[BEEF-vdW] Ag₃AuIn₈ (space group I4₁22, no. 98) (remark: doubtful: it includes the strain energy of another functional's geometry): energy relative to the P422 order = 0.011 meV/atom